First-principles data

Si: the Si(001) surface with 1 Sb, 1 Si and 3 H added, structure 2c6929
functional: PBEsol
energy from the start: -1.95 eV